Simulation summary

rev-vdW-DF2 predicts that the surface step AlCl2* + CuCl* → AlCl3* + Cu* on the Al/Cu-terminated (001) surface of η2-CuAl, indexed with b < c < a (remark: the saddle is only one stage's, and another may be higher; DFT didn't follow the whole path) has a Cu-Cl distance in the transition state (breaking bond) of 3.52 Å, a Al-Cl distance in the transition state (forming bond) of 2.23 Å, a magnitude of the transition state's imaginary frequency (rigid slab) of 34 cm-1, a net Bader charge on the adsorbate in the transition state of -1.73 e and a zero-point correction to the forward barrier of 0.00 eV.